DFT results

Si (No. 227), Ir_Si at a 60-degree perfect dislocation, Burgers vector 1/2⟨110⟩, line along ⟨110⟩, glide plane (111), core structure: glide set, with a 5/7 ring and its core atoms paired along the line, one defect per 15.4 Å of line | DFT (r2SCAN) (remark: this method missed its lab check) | segregation energy to the dislocation with E_F at VBM + 0.21 eV, sign chosen so that positive means attraction 0.71 eV | segregation energy to the dislocation with E_F at VBM + 0.34 eV, sign chosen so that positive means attraction 0.88 eV
nitrogen on the oxygen site with added hydrogen near the interface of a-SiO₂ on a-InGaZnO₄, distance from interface 2 into the amorphous InGaZnO₄: 6.3 Å | hybrid DFT (HSE06) (remark: one site in one model; includes a wider rearrangement of the stack; an unsure charge correction; the passivant doesn't stay bonded at the defect; not checked against measurements) | dissociation energy for release of a free H atom, defect charge q = +3 in both initial and final states 3.35 eV
Ir(hfac)(CO) + H₂O → IrH(hfac)(OH)(CO) (gas phase, oxidative addition), hfac: hexafluoroacetylacetonate | ωB97M-V//ωB97X-D3(BJ) | Eckart tunnelling factor κ at 100 °C for the highest TS 1 | Eckart tunnelling factor κ at 200 °C for the highest TS 1 | Eckart tunnelling factor κ at 300 °C for the highest TS 1 | Eckart tunnelling factor κ at 400 °C for the highest TS 1
the reaction CO* → C* + O* on Rh(211) precovered with 5.6 C per nm², 1.07 nm² cell | RPBE//rev-vdW-DF2 (remark: the layer has a lower arrangement that the search missed; the layer rearranges into a lower form than its reference) | apparent activation energy relative to the gas-phase reactant 1.25 eV | E_TS(covered) − E_TS(clean), both relative to the gas phase 0.94 eV
restructured form of adsorbate-free C54-TiSi₂(001) after adsorbing 0.6 O per nm², cell area 1.57 nm² | r2SCAN+rVV10 (remark: a rebuilt layer, which a real surface needn't reach) | number of severed backbonds in the slab cell 1
single Ni adatom on the Al(110) surface | r2SCAN+rVV10 (remark: this method missed its lab check on metal adatoms; the adatom is metastable, as it's lower once it enters or rearranges the surface) | adsorption energy relative to the free atom (negative = bound) -5.167 eV
In-Ga-Zn oxide (amorphous, 2:1:2 metal atomic ratio), O atom (bonded to 2 In and 1 Zn; 3.94 Å from the defect) at interstitial H (charge -1; as H on metal; nearest metals Zn at 1.7 Å, Ga at 2.0 Å, Zn at 2.0 Å, Ga at 3.1 Å and Zn at 3.2 Å) | LAK on r2SCAN geometries (remark: such values missed their lab check; a learned potential made the glass; usually not the lowest form at this charge) | C_Q(¹⁷O) 5.02 MHz
SiH₃(NiPr₂)/hexagonal La₂O₃(0001) (clean), molecular adsorption, coverage 0.83 nm⁻² | r2SCAN+rVV10 | net atoms-in-molecules (Bader) charge on the adsorbate 0.05 e | adsorbate-induced shift of the vacuum level 0.18 eV
AlCl adlayer on the Al/Cu-terminated (001) surface of η2-CuAl (axis setting b < c < a), A = 1.23 nm² | rev-vdW-DF2 | q_Bader per adsorbate (average, 3.2 nm⁻²) 0.03 e | WF at 4.1 per nm² 5.19 eV | q_Bader per adsorbate (average, 4.1 nm⁻²) -0.01 e | WF at 5.7 per nm² 5.12 eV | q_Bader per adsorbate (average, 5.7 nm⁻²) 0.03 e | WF at 6.5 per nm² 5.03 eV
bilayer of BiTeCl (Te-Bi-Cl from the bottom) midway between AbC AbC and AbC BcA stacking, stacking notation starts at the bottom, capitals mark anions | optB86b-vdW (remark: not checked against measurements) | electrostatic potential difference (vacuum above minus vacuum below) -1969.7 mV
amorphous SiO2 with 4.1 OH per nm², band of the antisymmetric Si-O stretch of O bonded to two Si (one mode per cell) at the reacting site after the step O-H* + SiMe3(OMe) → O-SiMe2(OMe)* + CH4, 1.5 nm² cell | r2SCAN+rVV10 (remark: such values missed their lab check in r2SCAN+rVV10; one small patch, and a learned potential made the glass; the product may have lower forms) | harmonic frequency ω 1122 cm^-1
clean monoclinic HfO₂(1̄11) surface, one impact of a neutral 25 eV Kr atom, θ = 0°, aim point 0.1 Å from the topmost Hf atom, impact parameters 1.69 Å to O at the top and 0.10 Å to Hf at 0.9 Å below the top, T = 0 K, at peak force on the projectile | RPBE on r2SCAN geometries (remark: not checked against measurements; one trajectory, not a mean) | PE vs. resting slab + distant projectile 19.02 eV
elementary step (CH₃)₂NNH₂* → CH₃N(CH₂)NH₂* + H* on CO-covered Ru(0001) with 9.8 preadsorbed CO per nm², A = 1.02 nm² | RPBE//rev-vdW-DF2 (remark: the layer rearranges into a higher form than its reference, and a lower one may exist; the reactant is unbound in this method, so this means little) | activation energy (E_a) relative to the adsorbed reactant state 0.79 eV
the third intermediate in the aqueous cleavage of the Hf-O bond of Hf(OH)3-OTi(OH)3 (a cluster model of doped or mixed HfO2) by HF2⁻, 3 further explicit waters, etchant at 1 mol/L, a path on which the metal first binds the new group; at this point: with the bond whole and a new group other than water on the metal | ωB97M-V/SMD//B3LYP-D4 | Hf(central)–O(leaving) Wiberg index 0.51
H₃PO₄ attack on a TiF₃-OTi(OH)₃ cluster representing TiO₂ with Ti–O bond rupture in aqueous medium, extra explicit H2O: 3, etchant: 1 mol/L, path: alternative to lowest found, mechanism: metal binds incoming group first | LC-ωPBE-D3(BJ)/SMD//B3LYP-D4 (remark: this method missed its lab check; the metal has fewer neighbors than in many solids, so may react far more easily than its film; the metal may hold too few waters; ωB97M-V's barriers on metals are below measured ones; forms with a further bridge, which can be much lower, were left out) | Gibbs free energy barrier at 25 °C (largest rise from the reactants or any preceding minimum) 50.8 kJ mol⁻¹
non-crystalline Hf₂Si₂O₅N₂, reaction Hf-N + H2 → Hf-H + H-N of one molecule with one Hf-N bond, Hf–N 2.22 Å, one bond taken as typical, target Hf linked to 3 O and 4 N, outgoing N linked to 4 Hf at 94°/112°/113° to the bond | PBE0-D3(BJ) on r2SCAN+rVV10 geometries (remark: not checked against measurements; a learned potential made the glass; the search is unsure in glasses with a metal; includes a lasting rearrangement of the glass) | initial-state energy (molecule next to the bond) referenced to the free gas and the bare glass -0.31 eV